reaction Co(Me-amd)2(g) + 8 H2O(g) → Co(s) + 4 CO2(g) + 4 HCN(g) + 15 H2(g), Me-amd: N,N'-dimethylacetamidinate by rev-vdW-DF2 (remark: this method missed its lab check, putting depositions too far uphill) -> ZPE-uncorrected reaction energy (electronic energies only) 10.13 eV, Gibbs reaction energy at 200 °C, all gases at 1 bar each -1.03 eV, Gibbs reaction energy at 300 °C, all gases at 1 bar each -2.71 eV, Gibbs reaction energy at 400 °C, all gases at 1 bar each -4.43 eV
reaction Ir(acac)3(g) + 9 O3(g) → Ir(s) + 15 CO(g) + 21/2 H2(g) + 9 O2(g), acac: acetylacetonate by optB88-vdW//rev-vdW-DF2 (remark: this method missed its lab check, putting depositions too far uphill) -> ZPE-uncorrected reaction energy (electronic energies only) -10.94 eV, Gibbs reaction energy at 200 °C, all gases at 1 bar each -30.87 eV, Gibbs reaction energy at 300 °C, all gases at 1 bar each -34.42 eV, Gibbs reaction energy at 400 °C, all gases at 1 bar each -37.96 eV
reaction Sc(Me-amd)Cp2(g) + 4 SiH2I2(g) → ScSi(s) + 3 SiI2(g) + 6 C2H2(g) + 2 HCN(g) + 13/2 H2(g) + 2 I(g), Me-amd: N,N'-dimethylacetamidinate by RPBE//rev-vdW-DF2 (remark: this method missed its lab check, putting depositions too far uphill) -> ZPE-uncorrected reaction energy (electronic energies only) 23.81 eV, Gibbs reaction energy at 200 °C, all gases at 1 bar each 12.52 eV, Gibbs reaction energy at 300 °C, all gases at 1 bar each 10.47 eV, Gibbs reaction energy at 400 °C, all gases at 1 bar each 8.41 eV
gas–solid reaction 5 MoO2Cl2(g) + 3 SiCl4(g) + 21 H2(g) → Mo5Si3(s) + 22 HCl(g) + 10 H2O(g) by rev-vdW-DF2 (remark: this method missed its lab check, putting depositions too far uphill) -> ZPE-uncorrected reaction energy (electronic energies only) 8.35 eV, Gibbs reaction energy at 200 °C, all gases at 1 bar each 7.07 eV, Gibbs reaction energy at 300 °C, all gases at 1 bar each 6.41 eV, Gibbs reaction energy at 400 °C, all gases at 1 bar each 5.80 eV
reaction Zr(N(CH3)2)4(g) + 3 Al(C2H5)3(g) → ZrAl3(s) + 4 CH3NCH2(g) + 9 C2H4(g) + 13/2 H2(g) by rev-vdW-DF2 (remark: this method missed its lab check, putting depositions too far uphill) -> ZPE-uncorrected reaction energy (electronic energies only) 12.54 eV, Gibbs reaction energy at 200 °C, all gases at 1 bar each 1.00 eV, Gibbs reaction energy at 300 °C, all gases at 1 bar each -1.00 eV, Gibbs reaction energy at 400 °C, all gases at 1 bar each -3.00 eV
the reaction Ni(Me-amd)2(g) + SiH4(g) → Ni(s) + [CH3][N]1[SiH]2[N]([CH3])[C]12[CH3](g) + C2H6(g) + 2 CH2NH(g), Me-amd: N,N'-dimethylacetamidinate by RPBE//rev-vdW-DF2 (remark: this method missed its lab check, putting depositions too far uphill) -> ZPE-uncorrected reaction energy (electronic energies only) -0.06 eV, Gibbs reaction energy at 200 °C, all gases at 1 bar each -1.60 eV, Gibbs reaction energy at 300 °C, all gases at 1 bar each -1.93 eV, Gibbs reaction energy at 400 °C, all gases at 1 bar each -2.25 eV
reaction Co(acac)2(g) + 2 SiHCl3(g) + 3 H2(g) → CoSi2(s) + 2 CH3CCC(CH3)O(g) + 6 HCl(g) + 2 H2O(g), acac: acetylacetonate by RPBE//rev-vdW-DF2 (remark: this method missed its lab check, putting depositions too far uphill) -> ZPE-uncorrected reaction energy (electronic energies only) 5.74 eV, Gibbs reaction energy at 200 °C, all gases at 1 bar each 2.26 eV, Gibbs reaction energy at 300 °C, all gases at 1 bar each 1.54 eV, Gibbs reaction energy at 400 °C, all gases at 1 bar each 0.83 eV
reaction Cu(hfac)(cod)(g) + AlH3(N(CH3)3)(g) → Cu(s) + AlH2(hfac)(g) + cod(g) + N(CH3)3(g) + 1/2 H2(g), cod: 1,5-cyclooctadiene, hfac: hexafluoroacetylacetonate by r2SCAN+rVV10//rev-vdW-DF2 (remark: this method missed its lab check, putting depositions too far uphill) -> ZPE-uncorrected reaction energy (electronic energies only) -0.90 eV, Gibbs reaction energy at 200 °C, all gases at 1 bar each -2.07 eV, Gibbs reaction energy at 300 °C, all gases at 1 bar each -2.29 eV, Gibbs reaction energy at 400 °C, all gases at 1 bar each -2.51 eV
reaction Cu(hfac)2(g) → Cu(s) + 11/2 C(s) + 5/2 CF4(g) + 2 CO2(g) + 2 HF(g), hfac: hexafluoroacetylacetonate by RPBE//rev-vdW-DF2 (remark: this method missed its lab check, putting depositions too far uphill) -> ZPE-uncorrected reaction energy (electronic energies only) -5.14 eV, Gibbs reaction energy at 200 °C, all gases at 1 bar each -9.05 eV, Gibbs reaction energy at 300 °C, all gases at 1 bar each -9.80 eV, Gibbs reaction energy at 400 °C, all gases at 1 bar each -10.54 eV
the reaction 2 Ni(Me-amd)2(g) + SiH3CH3(g) → Ni2Si(s) + 4 CH3NC(CH3)NCH2(g) + 7/2 H2(g) + CH3(g), Me-amd: N,N'-dimethylacetamidinate by optB88-vdW//rev-vdW-DF2 (remark: this method missed its lab check, putting depositions too far uphill) -> ZPE-uncorrected reaction energy (electronic energies only) 4.27 eV, Gibbs reaction energy at 200 °C, all gases at 1 bar each -0.18 eV, Gibbs reaction energy at 300 °C, all gases at 1 bar each -0.95 eV, Gibbs reaction energy at 400 °C, all gases at 1 bar each -1.72 eV
reaction HfCp2Cl2(g) + SiCl4(g) + 8 H2(g) → HfSi(s) + 5 C2H4(g) + 6 HCl(g) by rev-vdW-DF2 (remark: this method missed its lab check, putting depositions too far uphill) -> ZPE-uncorrected reaction energy (electronic energies only) 6.37 eV, Gibbs reaction energy at 200 °C, all gases at 1 bar each 5.29 eV, Gibbs reaction energy at 300 °C, all gases at 1 bar each 4.93 eV, Gibbs reaction energy at 400 °C, all gases at 1 bar each 4.60 eV
the reaction WO2Cl2(g) + H2(g) → W(s) + O2(g) + 2 HCl(g) by optB88-vdW//rev-vdW-DF2 (remark: this method missed its lab check, putting depositions too far uphill) -> ZPE-uncorrected reaction energy (electronic energies only) 5.92 eV, Gibbs reaction energy at 200 °C, all gases at 1 bar each 5.27 eV, Gibbs reaction energy at 300 °C, all gases at 1 bar each 5.13 eV, Gibbs reaction energy at 400 °C, all gases at 1 bar each 5.00 eV
reaction 5 Ti(CH3)2Cp2(g) + 13 SiH4(g) → Ti5Si3(s) + 10 cyclo[CH(SiH3)CHCHCHCH](g) + 5 C2H4(g) + 16 H2(g) by rev-vdW-DF2 (remark: this method missed its lab check, putting depositions too far uphill) -> ZPE-uncorrected reaction energy (electronic energies only) 7.61 eV, Gibbs reaction energy at 200 °C, all gases at 1 bar each -2.23 eV, Gibbs reaction energy at 300 °C, all gases at 1 bar each -4.01 eV, Gibbs reaction energy at 400 °C, all gases at 1 bar each -5.82 eV
reaction 3 Hf(N(CH3)2)3Cp(g) + 3 N2H4(g) → Hf3N4(s) + 3 CpH(g) + 9/2 C2H4(g) + 9 HCN(g) + 15 H2(g) + 2 NH3(g) by optB88-vdW//rev-vdW-DF2 (remark: this method missed its lab check, putting depositions too far uphill) -> ZPE-uncorrected reaction energy (electronic energies only) 15.12 eV, Gibbs reaction energy at 200 °C, all gases at 1 bar each -7.35 eV, Gibbs reaction energy at 300 °C, all gases at 1 bar each -11.11 eV, Gibbs reaction energy at 400 °C, all gases at 1 bar each -14.89 eV
reaction Ni(iPr-amd)2(g) + 1/3 Si3H8(g) → NiSi(s) + 2 CH3CH(CH3)NCHCH3(g) + 4/3 CH3CCH(g) + 2 HCN(g) + 11/3 H2(g), iPr-amd: N,N'-diisopropylacetamidinate by r2SCAN+rVV10//rev-vdW-DF2 (remark: this method missed its lab check, putting depositions too far uphill) -> ZPE-uncorrected reaction energy (electronic energies only) 6.45 eV, Gibbs reaction energy at 200 °C, all gases at 1 bar each -0.09 eV, Gibbs reaction energy at 300 °C, all gases at 1 bar each -1.25 eV, Gibbs reaction energy at 400 °C, all gases at 1 bar each -2.40 eV
the reaction 0.1071 Mo5Si3(s) + SiH3Cl(g) → 0.5357 MoSi2(s) + 1/4 SiCl4(g) + 3/2 H2(g) by optB88-vdW//rev-vdW-DF2 (remark: not checked against measurements) -> ZPE-uncorrected reaction energy (electronic energies only) -0.44 eV, Gibbs reaction energy at 200 °C, all gases at 1 bar each -0.75 eV, Gibbs reaction energy at 300 °C, all gases at 1 bar each -0.81 eV, Gibbs reaction energy at 400 °C, all gases at 1 bar each -0.86 eV
reaction MoCp(CO)2(NO)(g) + 1/9 NH3(g) → Mo(s) + 5/6 CpH(g) + 17/6 CO(g) + 5/9 N2(g) + 1/6 H2O(g) by rev-vdW-DF2 (remark: this method missed its lab check, putting depositions too far uphill) -> ZPE-uncorrected reaction energy (electronic energies only) 1.96 eV, Gibbs reaction energy at 200 °C, all gases at 1 bar each -0.59 eV, Gibbs reaction energy at 300 °C, all gases at 1 bar each -1.07 eV, Gibbs reaction energy at 400 °C, all gases at 1 bar each -1.55 eV
the reaction MoH2Cp2(g) + 2 SiH3N(CH3)2(g) → MoSi2(s) + 2 CpH(g) + 2 CH3NCH2(g) + 4 H2(g) by rev-vdW-DF2 (remark: this method missed its lab check, putting depositions too far uphill) -> ZPE-uncorrected reaction energy (electronic energies only) 1.37 eV, Gibbs reaction energy at 200 °C, all gases at 1 bar each -2.12 eV, Gibbs reaction energy at 300 °C, all gases at 1 bar each -2.76 eV, Gibbs reaction energy at 400 °C, all gases at 1 bar each -3.40 eV
the reaction 4 TiF4(g) + 6 SiH2I2(g) → TiSi2(s) + 3 TiI4(g) + 4 SiF4(g) + 6 H2(g) by rev-vdW-DF2 (remark: this method missed its lab check, putting depositions too far uphill) -> ZPE-uncorrected reaction energy (electronic energies only) -5.33 eV, Gibbs reaction energy at 200 °C, all gases at 1 bar each -5.97 eV, Gibbs reaction energy at 300 °C, all gases at 1 bar each -6.08 eV, Gibbs reaction energy at 400 °C, all gases at 1 bar each -6.22 eV
reaction 3 Mo(C6H6)2(g) + 6 SiH2Cl2(g) → Mo3Si(s) + 6 C6H6(g) + SiCl4(g) + 4 SiCl2(g) + 6 H2(g) by rev-vdW-DF2 (remark: this method missed its lab check, putting depositions too far uphill) -> ZPE-uncorrected reaction energy (electronic energies only) -0.27 eV
reaction Ni(dmap)2(g) + 2 SiH4(g) → NiSi2(s) + Hdmap(g) + CH3N(CH3)CH2C(CH3)O(g) + 4 H2(g), Hdmap: 1-dimethylamino-2-propanol, dmap: 1-dimethylamino-2-propoxide by rev-vdW-DF2 (remark: this method missed its lab check, putting depositions too far uphill) -> ZPE-uncorrected reaction energy (electronic energies only) -1.32 eV, Gibbs reaction energy at 200 °C, all gases at 1 bar each -3.62 eV, Gibbs reaction energy at 300 °C, all gases at 1 bar each -4.06 eV, Gibbs reaction energy at 400 °C, all gases at 1 bar each -4.50 eV
reaction TiF4(g) + 3/2 (CH3)3CNH2(g) → TiN(s) + CH3C(CH2)CH3(g) + 1/2 CH3C(CH3)NH(g) + 1/6 CH3CHCH2(g) + 4 HF(g) by rev-vdW-DF2 (remark: this method missed its lab check, putting depositions too far uphill) -> ZPE-uncorrected reaction energy (electronic energies only) 4.15 eV, Gibbs reaction energy at 200 °C, all gases at 1 bar each 1.78 eV, Gibbs reaction energy at 300 °C, all gases at 1 bar each 1.34 eV, Gibbs reaction energy at 400 °C, all gases at 1 bar each 0.90 eV
reaction 2 CoSi2(s) + CoH(PF3)4(g) → 2 CoP2(s) + CoSi(s) + 3 SiF4(g) + 1/2 H2(g) by rev-vdW-DF2 (remark: this method missed its lab check, putting depositions too far uphill) -> ZPE-uncorrected reaction energy (electronic energies only) -9.94 eV, Gibbs reaction energy at 200 °C, all gases at 1 bar each -11.48 eV, Gibbs reaction energy at 300 °C, all gases at 1 bar each -11.77 eV, Gibbs reaction energy at 400 °C, all gases at 1 bar each -12.06 eV
reaction Rh(EtCp)(chd)(g) + 17/2 H2(g) → Rh(s) + C6H6(g) + 7 CH4(g), chd: 1,3-cyclohexadiene by RPBE//rev-vdW-DF2 (remark: this method missed its lab check, putting depositions too far uphill) -> ZPE-uncorrected reaction energy (electronic energies only) -8.46 eV, Gibbs reaction energy at 200 °C, all gases at 1 bar each -6.98 eV, Gibbs reaction energy at 300 °C, all gases at 1 bar each -6.91 eV, Gibbs reaction energy at 400 °C, all gases at 1 bar each -6.81 eV